Crystal, System, Functional, Remark, Result
amorphous In-Ga-Zn oxide (In:Ga:Zn = 2:3:1), "O atom (bonded to 2 Ga and 1 Zn at 1.81 to 1.93 Å), defect-free, quenched sample 7", HSE06 on r2SCAN geometries, such values missed their lab check; a learned potential made the glass, oxygen-17 quadrupolar coupling C_Q 4.77 MHz
amorphous oxide with a metal composition of In:Ga:Zn = 3:2:1, "O atom (bonded to 1 In and 2 Ga; 3.00 Å from the defect) at an O vacancy holding one H (charge +1; as H on metal; the missing O was bonded to 1 In, 1 Ga and 1 Zn; nearest metals Ga at 1.8 Å, In at 2.1 Å, Zn at 2.3 Å, Ga at 3.1 Å and In at 3.7 Å)", LAK on r2SCAN geometries, such values missed their lab check; a learned potential made the glass, oxygen-17 quadrupolar coupling C_Q 5.10 MHz
amorphous In-Ga mixed oxide with a molar In-to-Ga ratio of 2:1, "O atom (bonded to 3 In and 1 Ga; 3.64 Å from the defect) at interstitial H (charge -1; as H on metal; nearest metals Ga at 1.7 Å, In at 2.2 Å, In at 2.8 Å, Ga at 2.9 Å and Ga at 3.1 Å)", HSE06 on r2SCAN geometries, such values missed their lab check; a learned potential made the glass; the structure isn't a minimum in HSE06; usually not the lowest form at this charge, oxygen-17 quadrupolar coupling C_Q -3.52 MHz
amorphous oxide with a metal composition of In:Ga:Zn = 2:1:2, "O atom (bonded to 2 In and 1 Ga; 3.82 Å from the defect) at interstitial H (charge -1; as H on metal; nearest metals Ga at 1.7 Å, In at 1.8 Å, Zn at 3.0 Å, In at 3.0 Å and Zn at 3.1 Å)", r2SCAN meta-GGA, such values missed their lab check; a learned potential made the glass; usually not the lowest form at this charge; includes a lasting rearrangement of the glass, oxygen-17 quadrupolar coupling C_Q 5.02 MHz; asymmetry parameter η of the electric field gradient tensor 0.23
a-In2O3, "O atom (bonded to 3 In at 2.05 to 2.08 Å), defect-free, quenched sample 5", HSE06 on r2SCAN geometries, such values missed their lab check; a learned potential made the glass, oxygen-17 quadrupolar coupling C_Q 5.31 MHz
amorphous In-Ga oxide (In:Ga = 1:5), "O atom (bonded to 1 In and 2 Ga; 2.75 Å from the defect) at an O vacancy (charge +2; the missing O was bonded to 1 In and 2 Ga; nearest metals Ga at 1.9 Å, In at 2.2 Å, Ga at 2.3 Å, Ga at 3.2 Å and Ga at 3.3 Å)", HSE06 on r2SCAN geometries, such values missed their lab check; a learned potential made the glass, oxygen-17 quadrupolar coupling C_Q 5.78 MHz
amorphous In-Zn oxide (In:Zn = 2:1), "O atom (bonded to 4 In; 2.93 Å from the defect) at an O vacancy holding one H (charge -1; as H on metal; the missing O was bonded to 3 In; nearest metals In at 1.7 Å, In at 2.3 Å, In at 2.5 Å, In at 3.0 Å and In at 3.0 Å)", HSE06 on r2SCAN geometries, "such values missed their lab check; a learned potential made the glass; the structure isn't a minimum in HSE06; it may ionize in a larger cell; metals trap two of the electrons, and in HSE06 such forms are almost never as stable as charge +1", oxygen-17 quadrupolar coupling C_Q -2.96 MHz
amorphous Ga-Zn oxide (Ga:Zn = 2:1), "O atom (bonded to 2 Ga and 1 Zn; 3.51 Å from the defect) at interstitial H (charge -1; as H on metal; nearest metals Ga at 1.6 Å, Ga at 3.3 Å, Ga at 3.4 Å, Ga at 3.5 Å and Ga at 3.5 Å)", r2SCAN meta-GGA, such values missed their lab check; a learned potential made the glass; usually not the lowest form at this charge, oxygen-17 quadrupolar coupling C_Q 5.20 MHz; asymmetry parameter η of the electric field gradient tensor 0.71
amorphous oxide with a metal composition of In:Ga:Zn = 1:1:2, "O atom (bonded to 1 In, 1 Ga and 2 Zn; 3.74 Å from the defect) at an O vacancy (charge +2; the missing O was bonded to 1 Ga and 3 Zn; nearest metals Zn at 2.1 Å, Zn at 2.3 Å, Ga at 2.9 Å, Zn at 2.9 Å and Zn at 3.4 Å)", LAK on r2SCAN geometries, "such values missed their lab check; a learned potential made the glass; the sign means little, as η is near 1", oxygen-17 quadrupolar coupling C_Q -2.97 MHz
amorphous In-Ga-Zn oxide (In:Ga:Zn = 3:1:1), "O atom (bonded to 3 In and 1 Ga; 3.99 Å from the defect) at interstitial H (charge +1; as a hydroxyl; nearest metals In at 2.5 Å, Ga at 2.6 Å, Zn at 2.6 Å, In at 2.6 Å and In at 2.7 Å)", HSE06 on r2SCAN geometries, such values missed their lab check; a learned potential made the glass, oxygen-17 quadrupolar coupling C_Q 1.55 MHz
amorphous oxide with a metal composition of In:Ga:Zn = 10:1:1, "O atom (neighbours Ga at 1.88 Å (which has 3 O), In at 2.10 Å (5 O), In at 2.14 Å (5 O); 2.59 Å from the defect) at an O vacancy with one H 2.7 Å away (charge -1; as H on metal; the missing O was bonded to 3 In; the metals nearest to the vacant site are Ga at 1.6 Å, In at 2.1 Å, In at 2.1 Å, In at 2.2 Å and In at 3.9 Å)", r2SCAN meta-GGA, "such values missed their lab check; a learned potential made the glass; it may ionize in a larger cell; metals trap two of the electrons, and in HSE06 such forms are almost never as stable as charge +1", oxygen-17 quadrupolar coupling C_Q 4.71 MHz; asymmetry parameter η of the electric field gradient tensor 0.82
amorphous In-Ga mixed oxide with a molar In-to-Ga ratio of 1:2, "O atom (bonded to 2 In and 2 Ga at 1.88 to 2.31 Å), defect-free, quenched sample 3", HSE06 on r2SCAN geometries, such values missed their lab check; a learned potential made the glass, oxygen-17 quadrupolar coupling C_Q 2.95 MHz
amorphous In-Ga oxide (In:Ga = 1:1), "O atom (bonded to 3 In and 1 Ga; 3.52 Å from the defect) at interstitial H (charge -1; as H on metal; nearest metals Ga at 1.5 Å, In at 2.0 Å, In at 2.8 Å, Ga at 3.1 Å and In at 3.5 Å)", LAK on r2SCAN geometries, "such values missed their lab check; a learned potential made the glass; usually not the lowest form at this charge; the sign means little, as η is near 1", oxygen-17 quadrupolar coupling C_Q 2.24 MHz
amorphous In-Zn mixed oxide with a molar In-to-Zn ratio of 1:1, "O atom (neighbours In at 2.12 Å (which has 5 O), In at 2.14 Å (5 O), Zn at 2.15 Å (4 O), In at 2.19 Å (5 O); 2.6 Å from the defect) at an O vacancy with one H 3.6 Å away (charge -1; as H on metal; the missing O was bonded to 1 In and 3 Zn; the metals nearest to the vacant site are In at 2.0 Å, Zn at 2.1 Å, In at 2.4 Å, In at 2.6 Å and Zn at 3.1 Å)", HSE06 on r2SCAN geometries, "such values missed their lab check; a learned potential made the glass; it may ionize in a larger cell; metals trap two of the electrons, and in HSE06 such forms are almost never as stable as charge +1", oxygen-17 quadrupolar coupling C_Q 3.09 MHz; asymmetry parameter η of the electric field gradient tensor 0.85
amorphous oxide with a metal composition of In:Ga:Zn = 1:4:1, "O atom (bonded to 2 Ga and 2 Zn; to 1 Ga and 2 Zn without the defect; 3.89 Å from the defect) at an O vacancy (charge +2; the missing O was bonded to 1 In, 1 Ga and 1 Zn; nearest metals Ga at 2.0 Å, Zn at 2.3 Å, In at 2.8 Å, Ga at 3.1 Å and Zn at 3.1 Å)", HSE06 on r2SCAN geometries, such values missed their lab check; a learned potential made the glass; includes a lasting rearrangement of the glass, oxygen-17 quadrupolar coupling C_Q -3.39 MHz
amorphous In-Ga oxide (In:Ga = 3:1), "O atom (bonded to 3 In and 1 Ga at 2.04 to 2.29 Å), defect-free, quenched sample 7", r2SCAN meta-GGA, such values missed their lab check; a learned potential made the glass, oxygen-17 quadrupolar coupling C_Q 3.62 MHz; asymmetry parameter η of the electric field gradient tensor 0.37
amorphous In-Zn oxide (In:Zn = 1:2), "O atom (bonded to 1 In and 3 Zn at 1.93 to 2.18 Å), defect-free, quenched sample 5", r2SCAN meta-GGA, such values missed their lab check; a learned potential made the glass, oxygen-17 quadrupolar coupling C_Q -2.85 MHz; asymmetry parameter η of the electric field gradient tensor 0.29
amorphous oxide with a metal composition of In:Ga:Zn = 1:3:2, "O atom (bonded to 2 In and 1 Zn at 2.00 to 2.04 Å), defect-free, quenched sample 6", r2SCAN meta-GGA, such values missed their lab check; a learned potential made the glass, oxygen-17 quadrupolar coupling C_Q 5.71 MHz; asymmetry parameter η of the electric field gradient tensor 0.40
amorphous oxide with a metal composition of In:Ga:Zn = 1:3:6, "O atom (bonded to 2 Ga and 2 Zn; 2.95 Å from the defect) at interstitial H (charge +1; as a hydroxyl; nearest metals Zn at 2.5 Å, Ga at 2.7 Å, In at 2.8 Å, Zn at 3.0 Å and Zn at 3.1 Å)", HSE06 on r2SCAN geometries, "such values missed their lab check; a learned potential made the glass; the sign means little, as η is near 1", oxygen-17 quadrupolar coupling C_Q -3.48 MHz
amorphous Ga-Zn mixed oxide with a molar Ga-to-Zn ratio of 1:5, "O atom (bonded to 4 Zn; 3.43 Å from the defect) at an O vacancy holding two H (charge +2; as one H on metal and a hydroxyl; the missing O was bonded to 2 Ga and 1 Zn; nearest metals Ga at 1.7 Å, Zn at 2.0 Å, Ga at 2.9 Å, Zn at 3.0 Å and Ga at 3.3 Å)", LAK on r2SCAN geometries, such values missed their lab check; a learned potential made the glass, oxygen-17 quadrupolar coupling C_Q 2.06 MHz
a-Ga2O3, "O atom (bonded to 3 Ga at 1.91 to 1.98 Å), defect-free, quenched sample 6", HSE06 on r2SCAN geometries, such values missed their lab check; a learned potential made the glass, oxygen-17 quadrupolar coupling C_Q 4.03 MHz
amorphous oxide with a metal composition of In:Ga:Zn = 2:1:3, "O atom (bonded to 1 In and 3 Zn at 1.95 to 2.11 Å), defect-free, quenched sample 6", HSE06 on r2SCAN geometries, "such values missed their lab check; a learned potential made the glass; the sign means little, as η is near 1", oxygen-17 quadrupolar coupling C_Q -2.51 MHz
amorphous In-Zn mixed oxide with a molar In-to-Zn ratio of 5:1, "O atom (bonded to 3 In; 2.35 Å from the defect) at interstitial H (charge +1; as a hydroxyl; nearest metals Zn at 2.3 Å, In at 2.4 Å, In at 2.4 Å, In at 2.6 Å and In at 3.7 Å)", HSE06 on r2SCAN geometries, such values missed their lab check; a learned potential made the glass, oxygen-17 quadrupolar coupling C_Q 4.72 MHz
amorphous Ga-Zn mixed oxide with a molar Ga-to-Zn ratio of 1:2, "O atom (bonded to 1 Ga and 3 Zn; to 1 Ga and 2 Zn without the defect; 2.82 Å from the defect) at an O vacancy holding two H (charge 0; as two H on metals; the missing O was bonded to 1 Ga and 3 Zn; nearest metals Ga at 1.8 Å, Zn at 2.1 Å, Zn at 2.2 Å, Zn at 3.1 Å and Zn at 3.2 Å)", LAK on r2SCAN geometries, such values missed their lab check; a learned potential made the glass; includes a lasting rearrangement of the glass, oxygen-17 quadrupolar coupling C_Q 4.55 MHz